formula	symmetry	theory	result
Au4AgCa2Ge3	P-4m2	r2SCAN	wavelength at the reflectance minimum 740 nm; reflectivity at the bottom of the spectral dip 54 %
C18H18O6Zn	C2	r2SCAN	electronic band gap at the r2SCAN level without SOC 2.94 eV
NaOH·4H2O	C2	r2SCAN+rVV10 shifted to the HSE06 gap	principal index of refraction at λ = 589 nm with vibration direction 21° from c 1.42; principal refractive index at 589 nm (47° from a) 1.43; n (E ∥ b, λ = 589 nm) 1.44
Sc6ZnSe5	C2/m	r2SCAN	ε1 at 633 nm -1.7; imaginary part of the dielectric function at 633 nm 9.8
Ga2MgTe2Se2	C2	r2SCAN+rVV10	mean atomic volume 28.5 Å3/atom
RbSbSeS	P-1	HSE06	calculated band-gap energy 2.22 eV
CuNiZr	I4mm	r2SCAN	wavelength at the reflectance minimum 470 nm; reflectivity at the bottom of the spectral dip 46 %
Nb3BAs	Cmcm	r2SCAN	Nb 4d partial density of states at the Fermi level per eV per Nb atom 0.67; B 2p partial density of states at the Fermi level per eV per B atom 0.13; As 4s partial density of states at the Fermi level per eV per As atom 0.012; As 4p partial density of states at the Fermi level per eV per As atom 0.11
Zr2SnSb2	P4/mbm	r2SCAN	mean atomic volume 24.1 Å3/atom
AgPt5Ni4	P4/mmm	r2SCAN	magnetic moment 0.54 Bohr magnetons per atom
La2ScAu4Al3	P-4m2	r2SCAN	imaginary part of the interband dielectric function at 3 eV 8.4; imaginary part of the interband dielectric function at 5 eV 8.5
Ag3CeF7	Cm	r2SCAN shifted to the HSE06 gap	static refractive index n(0) 1.78; optical dielectric constant 3.18; refractive index at a wavelength of 589 nm 1.96; optical anisotropy Δn in the long-wavelength limit 0.054; birefringence Δn at 589 nm 0.117; E_onset (direct absorption, α = 1/μm) 2.43 eV